Computed values

r2SCAN ΔSCF on r2SCAN+rVV10 geometries predicts that an O atom (bonded to C and Si, and to Hf of the surface) of intact adsorbed SiMe3(OMe) on F-terminated m-HfO2(-111) (18.3 F nm⁻²) (surface coverage 0.76 nm⁻²) (remark: not checked against measurements; the surface is metastable, as it has a lower form; a bond of the surface opens) has a core-level O 1s binding-energy shift (relative to O bonded to C and Si in gaseous SiMe3(OMe)) of 2.57 eV, an initial-state part of the O 1s shift (relative to O bonded to C and Si in gaseous SiMe3(OMe)) of 4.09 eV and a final-state (screening) part of the O 1s shift (relative to O bonded to C and Si in gaseous SiMe3(OMe)) of -1.52 eV.

ωB97M-V/C-PCM//B3LYP-D4 with no outer waters and a literature proton hydration energy gives the aqueous equilibrium [Sn(C3H3O4)(H2O)3]⁺ ⇌ [Sn(C3H2O4)(H2O)2] + H2O + H⁺ (ligand, in any protonation state: malonate) (remark: the same calculation in ωB97M-V/SMD missed its lab check) a pK_a at 25 °C of -4.8.

transition-state theory on ωB97M-V//r2SCAN+rVV10 predicts that the reaction O-VO(OiPr)2* + H2O + H2O → O-VO(OH)(OiPr)* + iPrOH + H2O (co-reactant's ligand exchange; following O-H* + VO(OiPr)3 → O-VO(OiPr)2* + iPrOH; the grafted V is bonded to one O of the surface) on α-cristobalite SiO2(101) with 4.9 Q3 silanols (single Si-OH) per nm² (surface cell area 1.63 nm²) (remark: r2SCAN+rVV10 missed its lab check on barriers; a higher saddle may lie on the way; the products lie above the transition state) has a log10(k/s⁻¹) from the adsorbed state at 100 °C of 0.0, a log10(k/s⁻¹) from the adsorbed state at 200 °C of 2.4, a log10(k/s⁻¹) from the adsorbed state at 300 °C of 3.9 and a log10(k/s⁻¹) from the adsorbed state at 400 °C of 4.9.

ωB97M-V/SMD//B3LYP-D4 with no outer waters predicts that [Au(C2H4NO2)(OH)(H2O)]+ in aqueous media (square planar, singlet, ligand bound by 1 amine N and 1 carboxyl O; ligand, in any protonation state: glycinate) has an energy of the highest occupied molecular orbital of -10.846 eV, a LUMO energy (may be a diffuse state) of -1.344 eV, a solvation free energy (continuum model) of -386.6 kJ/mol and an electric dipole moment with respect to the center of mass of 8.80 D.

r2SCAN+rVV10 predicts that ZnO constrained to the flat-layered hexagonal structure and containing 4.17% Li on a cation basis plus compensating V_O on 2.08% of the O sublattice (stress-free, Zn46Li2O47 SQS supercell, one configuration) (remark: not checked against measurements) has an a-axis lattice parameter of 3.422 Å and a c-axis lattice constant of 4.409 Å.

DLPNO-CCSD(T)/CBS//B3LYP-D4 plus ωB97M-V/SMD solvation gives the H3O⁺ acid hydrolysis of the Si-H bond in SiH2(SiH3)-H in aqueous solution (Si cluster model) (3 more waters included explicitly, 1 mol dm⁻³ etchant, proceeds directly with no adduct) (remark: this method missed its lab check; a structure keeps a stray imaginary mode; probably too high, as the hydronium must stay beside the bond) a Gibbs free energy of the product complex relative to the separated reactants at 25 °C of 0.6 kJ/mol.

r2SCAN meta-GGA gives a pair of carbon and hydrogen interstitials in Ru [P6_3/mmc] (supercell of 96 sites, pair distance 3.49 Å, 1 shared host neighbour, C with 6 and H with 6 neighbouring Ru) (remark: not checked against measurements) an E_bind (> 0 attractive, < 0 repulsive) of -0.039 eV.

optB88-vdW//rev-vdW-DF2 gives the reaction MoO2I* → MoOI* + O* on Si-terminated Mo5Si3(110) (remark: this method puts whole depositions too far uphill) a reaction energy with each species adsorbed separately of -0.45 eV.

rev-vdW-DF2 predicts that CH3CH(CH3)OH on Ir(111) in the presence of preadsorbed EtCp (1.9 ligands/nm²) (1.61 nm² surface supercell) has a longest carbon-carbon bond length in the adsorbate of 1.52 Å and a C–O bond length in the adsorbate of 1.46 Å.

HSE06 hybrid DFT gives the In_Al defect in ordered Ga0.5Al0.5Sb [P-4m2] (atomically ordered alloy, each species in equilibrium with its pure elemental phase) (remark: not checked against measurements) a formation energy ΔE_f with the Fermi level at the center of the bandgap of 0.26 eV, a lowest-formation-energy charge state at midgap of 0.00 e and an energy of formation for net charge 0 with the electron chemical potential at the VBM of 0.26 eV.

DD-r2SCAN gives S on C's site next to a vacancy of C in C [Fd-3m] (net spin 1 μB at charge -1 and 0 μB at charge -2) (remark: such values missed their lab check) a vertical emission energy for radiative capture of an electron by the defect in charge state -1 of 0.65 eV, a vertical photoionization energy for electron emission from charge state -2 of 1.02 eV, a vertical luminescence energy for valence-band hole capture, initial defect charge -2 of 4.57 eV and a vertical hole photoionization energy of the defect in charge state -1 of 4.94 eV.

rev-vdW-DF2 gives the splitting of CH3C(CH)N* into CH3CN* and CH* on the (010) face of NiSi terminated by nickel and silicon (b the shortest axis, c the longest) (remark: the barrier may be too low, as DFT didn't follow the whole path) a stretched C–C distance of the dissociating bond in the transition state of 2.10 Å, a modulus of the imaginary harmonic frequency of the transition structure on a rigid slab of 226 cm⁻¹, a net adsorbate charge at the transition state from Bader analysis of -2.34 e and a zero-point energy correction to the forward activation energy of -0.08 eV.

RPBE on r2SCAN geometries predicts that Mn diffusing by the vacancy mechanism in AlIr [Pm-3m] (replacing iridium, with an iridium-site vacancy as its partner) (remark: the same calculation in r2SCAN missed its lab check; may not be converged with the cell's size; an upper bound) has a diffusion activation energy at constant vacancy concentration of 4.46 eV.

r2SCAN meta-GGA gives oxygen vacancy near the GeO2/Ge(001) interface (2.1 Å into the amorphous GeO2 from interface 1, total charge +1, reaction: Ge-H-Ge → Ge-Ge + H on a nearby anion) (remark: one path at one site in one model; the products have a lower arrangement; only H's modes are counted; not checked against measurements) a zero-point energy correction to the forward activation energy, with hydrogen of -0.077 eV, a ZPE correction to E_a,fwd with D in place of H of -0.055 eV, a ΔE_ZPE,rev (H) of -0.173 eV, a zero-point energy correction to the reverse barrier for deuterium of -0.123 eV, a ΔZPE of reaction for H of 0.096 eV and a ZPE correction to the reaction energy (D) of 0.068 eV.

ωB97X-D3(BJ) predicts that the transition state of the gas-phase protolysis Co(EtCp)2 + CH3OH → Co(CH3O)(EtCp) + EtCpH (quartet path; EtCpH: 1-ethylcyclopentadiene) has an absolute value of the imaginary frequency of 1040 cm⁻¹, a Σq_Hirshfeld (atoms of reactant 1) of 0.08 e and an excess of spin-up over spin-down electrons on the first reactant's atoms of 2.90.

r2SCAN meta-GGA predicts that the 16 O atoms (those within 4 Å of the defect) at an O vacancy with one H 2.0 Å away (charge -1; as H on metal; the missing O was bonded to 3 In and 1 Ga; the metals nearest to the vacant site are Ga at 1.8 Å, In at 1.8 Å, In at 2.2 Å, In at 2.4 Å and Ga at 3.8 Å) in amorphous In-Ga-Zn oxide (In:Ga:Zn = 3:2:1) (remark: not checked against measurements; a learned potential made the glass; it may ionize in a larger cell; metals trap two of the electrons, and in HSE06 such forms are almost never as stable as charge +1; without the cell's charged background, about 0.2 eV higher per unit of positive charge) has an average initial-state O 1s BE shift vs. the same atoms in the defect-free cell of -0.09 eV.

r2SCAN+rVV10 predicts that the reaction Si-O + H2 → Si-H + H-O of one molecule with one Si-O bond in amorphous SiO_x (x = 1.5) in a supercell of composition Si44O66 (at one 1.66 Å bond picked for a low transition state, with the attacked Si bonded to 2 O and 2 Si, and the leaving O to 2 Si at an angle of 147° to the bond, with the molecule beside it, before it reacts) (remark: the glass is a bond-switching model) has a d(Si–O) between the attacked and leaving atoms of 1.66 Å, a distance between the attacked Si and the attacking H of the molecule of 3.88 Å, a H(attacking)–H(transferred) distance of 0.75 Å and a leaving O–transferred H separation of 2.64 Å.

RPBE//rev-vdW-DF2 predicts that AlCl3(ads) → AlCl2(ads) + Cl(ads) on Al-terminated RuAl(100), CO-precovered at 11.2 nm⁻² (1.07 nm² surface supercell) (remark: the saddle has no imaginary mode on a rigid slab; the layer rearranges into a higher form than its reference, and a lower one may exist) has a TS energy vs. gas-phase reactant of 4.08 eV.

HSE06 on r2SCAN geometries predicts that a Zn atom (bonded to 5 O at 1.94 to 2.45 Å) in amorphous In-Zn oxide (In:Zn = 1:2) (defect-free, quenched sample 3) (remark: such values missed their lab check; a learned potential made the glass) has an electric quadrupole interaction constant C_Q(⁶⁷Zn) of -12.5 MHz.

PBEsol (partly with r2SCAN force constants) + T-matrix predicts that the Mo_In defect in c-In2O3 (+3 charge state, on the C2 indium site) (remark: not checked against measurements; the defect's scattering is probably a little low; a charged defect's resonance can depend on the cell's size) has a frequency of the lowest phonon-scattering resonance, sharp or broad, determined from scattering phase shifts of 3.8 THz.

HSE06 on r2SCAN geometries predicts that a Ga atom (bonded to 4 O; 3.07 Å from the defect) at interstitial H (charge -1; as H on metal; nearest metals Zn at 1.6 Å, Zn at 1.8 Å, Ga at 3.1 Å, Ga at 3.1 Å and Zn at 3.3 Å) in amorphous Ga-Zn-O with Ga:Zn = 1:1 (remark: such values missed their lab check; a learned potential made the glass; usually not the lowest form at this charge; the sign means little, as η is near 1) has a nuclear quadrupole coupling constant C_Q of ⁷¹Ga of 16.1 MHz.

LDA on r2SCAN+rVV10 geometries gives Ti-for-Hf substitution at the (010)-plane 180° ferroelectric domain wall in o-phase (Pca2_1) HfO2 (tetragonal motif maintained across the boundary, polar layers not offset, defect with charge 0 at (0, 0, 0) in the paraelectric parent cell, 53 Å² of boundary per defect, boundary motion via O ions shifting inside their own cation tetrahedra) (remark: not checked against measurements; may be far too low, as this method favours a form midway through the step) an activation energy for the domain wall to step through the defect (easier direction) of 0.228 eV, a harder-direction activation barrier for a domain-wall step across the defect of 0.269 eV and an E_b of the pristine domain wall (same wall area) of 0.191 eV.

HSE06 on r2SCAN geometries predicts that an In atom (neighbours O at 2.08, 2.10 and 2.11 Å; H at 1.77 and 2.19 Å; nearest metal Ga at 3.19 Å; 1.77 Å from the defect) at an O vacancy holding two H (charge 0; as two H on metals; the missing O was bonded to 1 In and 2 Ga; nearest metals In at 1.9 Å, Ga at 2.0 Å, Ga at 2.5 Å, Ga at 3.2 Å and Ga at 3.6 Å) in amorphous In-Ga-Zn oxide (In:Ga:Zn = 2:3:1) (remark: such values missed their lab check, which had only other elements; a learned potential made the glass; includes a lasting rearrangement of the glass) has a ¹¹⁵In quadrupolar coupling constant C_Q of -271 MHz and an electric field gradient asymmetry parameter of 0.33.

optB88-vdW on rev-vdW-DF2 geometries gives an ordered monolayer of the carboxylic acid C12H25NO2 (R-COOH → RCOO* + ½ H2, R = 11-aminoundecyl) on bare Ag(111) substrate (2-molecule cell, 3.97 molecules/nm²) (remark: this kind of calculation missed its lab check; such changes were mostly too negative; noisy by about 0.05 eV) a ΔΦ of -0.93 eV.